HSE06 hybrid DFT predicts that Y2ScAlO6 (P-6m2) (P = 6 GPa) has a calculated lowest direct bandgap of 4.950 eV.